Calculated properties

At the r2SCAN+D3(BJ)-ATM level, a S_W× center in WMo3S7Se [P3m1] (48-atom cell, from the pure elements) (remark: doubtful: it includes the strain energy of another functional's geometry) shows a defect formation energy of 6.16 eV.